Calculated properties

## bare, unpassivated (001) surface of the monoclinic polymorph of HfO2, surface Hf atom (bonded to 5 O, and to Cl of the adsorbate; 0.9 Å below the adsorbate-free surface's top heavy atom; one of 2 alike) beside intact adsorbed AlCl3, 0.95 nm⁻² coverage
HSE06 ΔSCF on r2SCAN+rVV10 geometries results
remark: its lab check passed, but had no case like this; the surface is metastable, as it has a lower form; at best metastable, as a reacted form is lower; less sure for a transition metal in a compound
core-level Hf 4f7/2 binding-energy shift (relative to the substrate's own line): 0.18 eV